{"compound": "amorphous In-Ga-Zn oxide (In:Ga:Zn = 4:2:3)", "system": "Zn atom (with a share of the trapped electrons; neighbours O at 1.94, 2.07 and 2.08 Å; nearest metal In at 2.78 Å; 2.22 Å from the defect) at an O vacancy holding one H (charge -1; as H on metal; the missing O was bonded to 2 In and 2 Zn; nearest metals In at 2.1 Å, Zn at 2.2 Å, Zn at 2.3 Å, In at 2.4 Å and In at 2.8 Å)", "method": "r²SCAN", "remark": "not checked against measurements; a learned potential made the glass; it may ionize in a larger cell; metals trap two of the electrons, and in HSE06 such forms are almost never as stable as charge +1; without the cell's charged background, about 0.2 eV higher per unit of positive charge; with the core hole its sign may differ", "initial-state Zn 1s binding-energy shift (relative to its element's mean in the defect-free film) [eV]": 0.52, "initial-state Zn 1s binding-energy shift (relative to the same atom without the defect) [eV]": 0.22}
{"compound": "vacuum-separated ZrO2 (111) slab containing 5 cation planes and constructed from the non-centrosymmetric orthorhombic structure (space group Pca2_1)", "system": "bulk P along [001], H2O surface density of 5 per 46 Å² on each of the two faces", "method": "one-shot HSE06 on r2SCAN+rVV10 orbitals and geometries", "remark": "not checked against measurements; some molecules are loosely bound and turn easily; sensitive to the arrangement of H; the k-mesh can miss a band edge", "ionisation energy (polarization's positive face) [eV]": 5.64, "ionisation energy (polarization's negative face) [eV]": 7.70, "electron affinity (polarization's positive face) [eV]": 0.98, "electron affinity (polarization's negative face) [eV]": 3.04, "calculated band gap (counting any surface states) [eV]": 4.7}
{"compound": "restructured amorphous Al2O3 bearing OH groups, of which 3.6 per nm² have been replaced with fluorine", "system": "1.11 nm² slab cell", "method": "RPBE//r2SCAN+rVV10", "remark": "a rebuilt layer, which a real surface needn't reach; one patch of a glass that a learned potential made", "shift of the vacuum level from the unmodified surface (against the potential deep in the slab) [eV]": 1.19}
{"compound": "HF-induced rupture of the Si–Si bond in the model silicon cluster SiH2(SiH3)-SiH3 in water with HCl present", "system": "3 additional explicit water molecules, 1 M preassociated etchant, direct pathway without adduct formation", "method": "ωB97M-V/SMD//B3LYP-D4", "remark": "this method missed its lab check", "Gibbs energy barrier at 25 °C (largest rise from the reactants or any minimum reached first) [kJ/mol]": 132.5, "log10 of the Eyring rate per bond in s⁻¹ (25 °C, 1 mol/L of preassociated etchant)": -10.4}
{"compound": "AlN(0001) with 3/4 ML NH2 and 1/4 ML NH3 on the top-layer Al atoms", "system": "(ethylcyclopentadienyl)(pyrrolyl)ruthenium adsorbed, in-plane cell area 1.00 nm², pressure of the gas 10 Pa", "method": "transition-state theory on HSE06-D3(BJ)//r2SCAN+rVV10", "remark": "not checked against measurements; the polar slab has an unscreened field", "log10 of the equilibrium fractional coverage by the intact molecule, ignoring reactions (250 °C)": -6.5}
{"compound": "single gas-phase pair of neutral Rb and Xe atoms", "system": "lowest electronic state found, positive when Xe carries the partial positive charge", "method": "scalar-relativistic r2SCAN", "dipole moment (1.3 Å apart) [D]": 0.27, "dipole moment (1.4 Å apart) [D]": 0.94, "dipole moment (1.5 Å apart) [D]": 0.05, "dipole moment (1.6 Å apart) [D]": -1.17, "dipole moment (1.8 Å apart) [D]": -1.69, "dipole moment (2 Å apart) [D]": -1.06}
{"compound": "Co-on-Al substitutional defect at a CsCl-type RuAl Σ5 (310)[001] symmetric tilt CSL boundary", "system": "1.18 at/nm² of solute", "method": "PBEsol", "magnetic moment of the Co solute [μB]": 1.38}
{"compound": "carbon", "space_group": "Fd-3m", "system": "substitutional Rh dopant (Rh_{C}), charge-state-specific ground-state geometry", "method": "HSE06", "remark": "the spin is unsure", "relaxation volume (charge -1, Fermi level at the valence band top) [Å³]": 12.6, "relaxation volume (charge -1, Fermi level at the conduction band bottom) [Å³]": 11.8, "slope of the formation energy with tensile biaxial strain in the (001) plane (charge -1, Fermi level at the valence band top, minimum over orientations) [meV/%]": -796, "slope of the formation energy with tensile biaxial strain in the (001) plane (charge -1, Fermi level at the valence band top, maximum over orientations) [meV/%]": -580, "slope of the formation energy with tensile strain under uniaxial stress along [110] (charge -1, Fermi level at the valence band top, minimum over orientations) [meV/%]": -563, "slope of the formation energy with tensile strain under uniaxial stress along [110] (charge -1, Fermi level at the valence band top, maximum over orientations) [meV/%]": -225}
{"compound": "Co(0001), with a full layer of H in fcc hollows versus amorphous SiO2 with 4.1 OH per nm²", "system": "initial uptake of HfCl4 with no inhibitor, gas-phase precursor at a pressure of 10 Pa", "method": "transition-state theory on optB88-vdW//r2SCAN+rVV10 (no better than guessing on published processes)", "remark": "r2SCAN+rVV10 missed its lab check on sticking probabilities; first steps on ideal surfaces, not a film's selectivity; one patch of a glass that a learned potential made; the limits are for a further step that takes 1 s or no time; the slab has a lower form; this approach missed its lab check on selectivity; uptake on H-covered Co may be too high", "lower limit of log10 of the uptake rate on H-covered Co over that on SiO2 (150 °C)": -23.0, "lower limit of log10 of the uptake rate on H-covered Co over that on SiO2 (250 °C)": -21.8, "lower limit of log10 of the uptake rate on H-covered Co over that on SiO2 (350 °C)": -21.0, "upper limit of log10 of the uptake rate on H-covered Co over that on SiO2 (150 °C)": -11.1, "upper limit of log10 of the uptake rate on H-covered Co over that on SiO2 (250 °C)": -9.9, "upper limit of log10 of the uptake rate on H-covered Co over that on SiO2 (350 °C)": -9.0}
{"compound": "abstraction reaction RhCl(CO)2 + H → Rh(CO)2 + HCl in the gas phase", "method": "ωB97M-V//ωB97X-D3(BJ)", "Eckart tunneling factor at the highest transition state (100 °C)": 1, "Eckart tunneling factor at the highest transition state (200 °C)": 1, "Eckart tunneling factor at the highest transition state (300 °C)": 1, "Eckart tunneling factor at the highest transition state (400 °C)": 1}
{"compound": "alpha-quartz silica", "system": "Sc on the Si site (Sc_{Si}), charge 0, spin 1/2, about C1 symmetry, nucleus: Si with 4 O at 1.60 to 1.63 Å, 3.47 Å from the atom with the most spin", "method": "HSE06", "remark": "HSE06, which gave the structure, may spread the hole too far; the isotropic part lacks core polarization", "isotropic ²⁹Si hyperfine coupling a [MHz]": 3.08, "axial ²⁹Si hyperfine coupling b (A∥ = a + 2b) [MHz]": -0.43}
{"compound": "the gas-phase dissociative ionization e⁻ + SiMeCl2 → SiCl2 + CH3⁺ + 2 e⁻", "method": "r2SCAN-D4//ωB97X-D3(BJ)", "remark": "not checked against measurements", "thermochemical threshold energy at 0 K [eV]": 12.28}
{"compound": "the reaction SiF* → F* + Si* on Si-terminated TaSi2(10-12)", "method": "RPBE//rev-vdW-DF2", "remark": "the surface itself rearranges; the barrier may be too low, as DFT didn't follow the whole path; a much lower path may exist", "activation barrier from the adsorbed reactant [eV]": 1.34}
{"compound": "an isolated pair of neutral F and Rb atoms", "system": "lowest electronic state found, relative to the separate atoms", "method": "scalar-relativistic Hartree-Fock", "remark": "not checked against measurements", "interaction energy (0.45 Å apart) [eV]": 942.8, "interaction energy (0.5 Å apart) [eV]": 704.2, "interaction energy (0.6 Å apart) [eV]": 413.1, "interaction energy (0.7 Å apart) [eV]": 243.5, "interaction energy (0.8 Å apart) [eV]": 142.9, "interaction energy (0.9 Å apart) [eV]": 85.27}
{"compound": "amorphous 1:3:6 indium-gallium-zinc oxide", "system": "O atom (bonded to 1 Ga and 3 Zn; 3.16 Å from the defect) at an O vacancy holding one H (charge +1; as H on metal; the missing O was bonded to 1 Ga and 3 Zn; nearest metals Zn at 1.8 Å, Zn at 1.9 Å, Zn at 2.3 Å, Ga at 2.8 Å and Zn at 3.3 Å)", "method": "r²SCAN", "remark": "such values missed their lab check; a learned potential made the glass", "quadrupole coupling C_Q of ¹⁷O [MHz]": 3.42, "field-gradient asymmetry η": 0.78}
{"compound": "amorphous InGaZnO4 with 6.9 OH per nm²", "system": "band of the bend of OH bonded to In and Zn (the higher in wavenumber of 2 such; one mode per cell), 1.2 nm² cell", "method": "r2SCAN+rVV10", "remark": "such values missed their lab check in r2SCAN+rVV10; one small patch, and a learned potential made the glass", "harmonic wavenumber [cm-1]": 863, "harmonic wavenumber with D in place of H [cm-1]": 643}